Simulation summary

RuCl₂(CO)* dissociation into RuCl₂* and CO* on Ru(0001) by RPBE//rev-vdW-DF2 (remark: this method puts whole depositions too far uphill) => reaction energy relative to isolated adsorbed species, without coadsorbate interactions -0.68 eV
amorphous Si₂N₂O surface terminated with 1.7 NH₂, 3.4 OH and 3.4 NH groups per nm², reaction O-H* + PCl3 → O-PCl2* + HCl, in-plane cell area 1.18 nm² by optB88-vdW//r2SCAN+rVV10 (remark: not checked against measurements; its edge-sharing tetrahedra may be unusually reactive; one patch of a glass that a learned potential made; the slab has a lower form) => reaction energy from the separated reactants to the separated products -0.41 eV, energy of the separated products relative to the separated reactants, with surface annealing -0.52 eV
model SiOCH: methylated a-SiO₂, 2.8 Si-CH₃ nm⁻², 1.4 OH nm⁻², reaction [C2H3O2]* + Ru(acac)3 → acac* + [C2H3O2]Ru(acac)2 (Ru(acac)3 = tris(acetylacetonato)ruthenium) at a full inhibitor layer of acetic acid (bound by AcOH + OH* → C2H3O2* + H2O; 0.7 per nm²), in-plane cell area 1.45 nm² by optB88-vdW//r2SCAN+rVV10 (remark: not checked against measurements; one patch of a glass that a learned potential made; the slab may have a lower form) => reaction energy from the separated reactants to the separated products 0.45 eV
the reaction HCl* → Cl* + H* on Al-terminated Al3Ti(110) by r2SCAN+rVV10//rev-vdW-DF2 (remark: not checked against measurements) => reaction energy relative to isolated adsorbed species, without coadsorbate interactions -1.41 eV
W(110), with half a layer of O in threefold hollows (2×1), reaction Hf(NEtMe)4 → C12H31HfN4* + H* (by C-H scission, on the surface's metal atoms; Hf(NEtMe)4 = tetrakis(ethylmethylamido)hafnium), 1.13 nm² cell by r2SCAN+rVV10 (remark: not checked against measurements) => reaction energy to the adsorbed products relative to the separated reactants (annealed surface) -2.96 eV
the reaction CH2* + O* → CH* + OH* on Mo(111) by r2SCAN+rVV10//rev-vdW-DF2 (remark: not checked against measurements) => reaction energy relative to isolated adsorbed species, without coadsorbate interactions 0.08 eV
dissociation of cyclic CH(SiH₂)CHCHCHCH* into (Cp)* + SiH₂* on Si-terminated CoSi₂(111) by RPBE//rev-vdW-DF2 (remark: not checked against measurements) => reaction energy relative to isolated adsorbed species, without coadsorbate interactions -0.17 eV
HfO₂ glass, reaction Hf-O + HBr → Hf-Br + H-O of one molecule with one Hf-O bond, for one 2.17 Å bond chosen for a low-energy transition state, attacked Hf bonded to 7 O, leaving O bonded to 4 Hf at 101°, 106° and 130° to that bond by r2SCAN on r2SCAN+rVV10 geometries (remark: the same calculation in r2SCAN+rVV10 missed its lab check on reaction energies; a learned potential made the glass; other bonds change too; the search is unsure in glasses with a metal; the molecule splits at another bond first; the attacked bond doesn't fully break) => ΔE_rxn (vs. free molecule + empty glass, negative = favourable) 1.62 eV